Simulation summary

## CaInGaTe4 [I-4]
LDA results
hole mass (harmonic mean over directions): 0.485 m_e

## vacancy-ordered double perovskite Rb₂SeBr₆ [Fm3̄m], [111] axis strained uniaxially by -2.4%
LDA results
remark: doubtful
hole mass (harmonic mean over directions): 1.176 m_e

## Cs₂NaYbCl₆ [Fm3̄m], biaxial ε∥ = -2.4%, (001) plane
rSCAN results
remark: doubtful
hole mass (harmonic mean over directions): 1.691 m_e

## KRuO₃ [P2₁/c]
r²SCAN results
remark: doubtful
hole mass (harmonic mean over directions): 5.452 m_e